Computed values

r2SCAN+rVV10 gives a free-standing (110) slab of polar orthorhombic (Pca21) HfO₂ with 8 cation layers ([001] polar axis, nitrogen replacing surface oxygen, 1 × (2 N for 3 O) per face per 36 Å²) (remark: not checked against measurements) a surface stress f along the 5.04 Å cell axis (f > 0 for tension) of -3.45 N/m, an in-plane surface stress normal to the 5.04 Å lattice vector (positive = tensile) of 3.50 N/m and an absolute shear surface stress along the 5.04 Å lattice vector of 0.01 N/m.